Computed values

1. CaThF₆ (Fm3̄m): PET-MAD-S 1.6 (machine-learned potential) GH 21.43 GPa, Hill Young's modulus EH 57.39 GPa, elastic constant C11 155.2 GPa, elastic constant C12 11.44 GPa, elastic constant C44 6.49 GPa, polycrystalline Poisson's ratio ν (Hill average) 0.339
2. Al₄PAs₂Sb (I4̄): PET-OMAD-S (machine-learned potential) GH 35.64 GPa, Hill Young's modulus EH 90.57 GPa, elastic constant C11 98.28 GPa, elastic constant C12 49.97 GPa, elastic constant C13 49.66 GPa, elastic constant C33 96.85 GPa